Calculated properties

Calculations on monoclinic Sn3Cd3Ba2Li2 [Cm, #8] (under biaxial strain of -2.25% in the (100) plane) with PET-OMAD-S (machine-learned potential) yield a strain energy of 3.884 meV atom⁻¹ and an average of the two in-plane principal stresses (tension taken as positive) of -1.141 GPa.